Calculated properties

r2SCAN run on orthorhombic Zr3GaN (space group Cmcm, No. 63), -2% axial strain in the [001] direction finished: longest distance from Ga to its first shell of neighbours = 2.934 Å, mean transverse strain = 0.549 %
r2SCAN run on orthorhombic In3GaTe2S2 (space group F222, No. 22), under 1.5 GPa finished: longest distance from Ga to its first shell of neighbours = 3.451 Å, change in volume = -5.279 %
PBEsol run on Co3GaAl2In (space group C2/m), -1.5% biaxial strain in the (001) plane finished: longest distance from Ga to its first shell of neighbours = 2.482 Å, strain normal to the (001) plane = 1.025 %
r2SCAN run on orthorhombic Sc2Ga3 (space group Immm, No. 71), biaxially strained by +0.5% in the (100) plane finished: longest distance from Ga to its first shell of neighbours = 2.536 Å, strain normal to the (100) plane = -0.331 %
HSE06 run on orthorhombic Sc2InGaN4 (space group Ima2, No. 46), under 5 GPa finished: longest distance from Ga to its first shell of neighbours = 2.002 Å, change in volume = -3.008 %
r2SCAN run on orthorhombic GaAlBi2 (space group Pmm2, No. 25), biaxially strained by +3% in the (001) plane finished: longest distance from Ga to its first shell of neighbours = 2.785 Å, strain normal to the (001) plane = -2.982 %
r2SCAN run on Au2GaSn2 (space group Cmc21), -1.2% uniaxial strain along [010] finished: longest distance from Ga to its first shell of neighbours = 2.763 Å, mean transverse strain = 0.469 %
HSE06 run on MgGa2SnN4 (space group Pmm2), -1.2% uniaxial strain along [010] finished: longest distance from Ga to its first shell of neighbours = 2.054 Å, mean transverse strain = 0.311 %
HSE06 run on orthorhombic In4GaP3As2 (space group Imm2, No. 44), biaxially strained by -1% in the (001) plane finished: longest distance from Ga to its first shell of neighbours = 2.442 Å, strain normal to the (001) plane = 1.095 %
HSE06 run on orthorhombic GaAl3P2As2 (space group Amm2, No. 38), biaxially strained by -1.6% in the (010) plane finished: longest distance from Ga to its first shell of neighbours = 2.436 Å, strain normal to the (010) plane = 1.002 %
r2SCAN run on monoclinic InGaAl2P2SbAs (space group Cm, No. 8), biaxially strained by -2% in the (010) plane finished: longest distance from Ga to its first shell of neighbours = 2.554 Å, strain normal to the (010) plane = 1.372 %
r2SCAN run on monoclinic CaGa4O7 (space group C2/c, No. 15), +0.5% axial strain in the [010] direction finished: longest distance from Ga to its first shell of neighbours = 1.887 Å, mean transverse strain = -0.165 %
r2SCAN run on monoclinic W4CuAgGa2 (space group Pm, No. 6), biaxially strained by +3% in the (001) plane finished: longest distance from Ga to its first shell of neighbours = 3.276 Å, strain normal to the (001) plane = -2.994 %
r2SCAN run on Cu12Ga3Ge (space group Fmm2), +0.5% biaxial strain in the (100) plane finished: longest distance from Ga to its first shell of neighbours = 2.642 Å, strain normal to the (100) plane = -0.340 %
r2SCAN run on orthorhombic Cr4Fe2AlGa (space group Pmmn, No. 59), biaxially strained by -3% in the (010) plane finished: longest distance from Ga to its first shell of neighbours = 2.771 Å, strain normal to the (010) plane = 2.017 %
r2SCAN run on Ga4AlP2As3 (space group Imm2) finished: longest distance from Ga to its first shell of neighbours = 2.442 Å
r2SCAN run on orthorhombic Pt5Ga3 (space group Pbam, No. 55), -3% axial strain in the [001] direction finished: longest distance from Ga to its first shell of neighbours = 3.105 Å, mean transverse strain = 1.458 %
r2SCAN run on ZnGaNO (space group Pca21) finished: longest distance from Ga to its first shell of neighbours = 1.934 Å
r2SCAN run on CdGa3 (space group Cmmm), -2% uniaxial strain along [010] finished: longest distance from Ga to its first shell of neighbours = 3.216 Å, mean transverse strain = 0.814 %
r2SCAN run on monoclinic SrLaGa8 (space group C2/m, No. 12), biaxially strained by +1.5% in the (001) plane finished: longest distance from Ga to its first shell of neighbours = 2.642 Å
HSE06 run on monoclinic Ga6AlN2As5 (space group Cm, No. 8), -3.6% axial strain in the [010] direction finished: longest distance from Ga to its first shell of neighbours = 2.442 Å, mean transverse strain = 0.845 %
HSE06 run on K4Li2AlGaP4 (space group I222), at 8 GPa finished: longest distance from Ga to its first shell of neighbours = 2.376 Å, change in volume = -15.71 %
r2SCAN run on orthorhombic InGaTe2 (space group I222, No. 23), under 0.5 GPa finished: longest distance from Ga to its first shell of neighbours = 3.627 Å, change in volume = -1.983 %
r2SCAN run on monoclinic Sc2Ga4AlInO12 (space group C2, No. 5), +2% axial strain in the [100] direction finished: longest distance from Ga to its first shell of neighbours = 1.898 Å, mean transverse strain = -0.610 %
r2SCAN run on orthorhombic Fe3GaN (space group Cmcm, No. 63), biaxially strained by +0.5% in the (001) plane finished: longest distance from Ga to its first shell of neighbours = 2.828 Å, strain normal to the (001) plane = -0.237 %
r2SCAN run on monoclinic Mg2Co2Ga3 (space group C2/m, No. 12), biaxially strained by -2% in the (001) plane finished: longest distance from Ga to its first shell of neighbours = 3.091 Å, strain normal to the (001) plane = 1.865 %
r2SCAN run on CaPdGa (space group P21/c), +1% biaxial strain in the (100) plane finished: longest distance from Ga to its first shell of neighbours = 2.800 Å, strain normal to the (100) plane = -0.966 %
r2SCAN run on monoclinic ScInGaAlAs4 (space group Pm, No. 6), under 1 GPa finished: longest distance from Ga to its first shell of neighbours = 2.477 Å, change in volume = -1.468 %
r2SCAN run on orthorhombic YScGaN3 (space group Imm2, No. 44), under 2.5 GPa finished: longest distance from Ga to its first shell of neighbours = 2.336 Å, change in volume = -1.250 %
r2SCAN+rVV10 run on triclinic YGaI2Cl2 (space group P-1, No. 2), biaxially strained by -1% in the (001) plane finished: longest distance from Ga to its first shell of neighbours = 3.257 Å, strain normal to the (001) plane = 0.901 %
HSE06 run on orthorhombic Ga5Al3P8 (space group Amm2, No. 38), -2% axial strain in the [001] direction finished: longest distance from Ga to its first shell of neighbours = 2.364 Å, mean transverse strain = 0.625 %
r2SCAN run on monoclinic In5GaN5As (space group Cm, No. 8), biaxially strained by +2% in the (001) plane finished: longest distance from Ga to its first shell of neighbours = 2.142 Å, strain normal to the (001) plane = -1.960 %